r2SCAN+rVV10 run on hafnium ad-atom on a single freestanding sheet of 2H-phase MoS2 (remark: the same atoms are lower as another defect; such values missed their lab check) finished: acceptor ionization energy (0/-) = 2.05 eV, charge-state transition level (0/-) under the CBM = -0.28 eV, ε(0/-1) vs. vacuum = -4.11 eV
a collision-limit estimate on CCSD(T)//PBE0-D3(BJ) run on gas-phase reaction AuMe3(PMe3) → AuMe2(PMe3) + Me (remark: not checked against measurements) finished: maximum possible log10 k∞ at 200 °C, k∞ in s⁻¹ = -7.3, maximum possible log10 k∞ at 300 °C, k∞ in s⁻¹ = -2.7, maximum possible log10 k∞ at 400 °C, k∞ in s⁻¹ = 0.6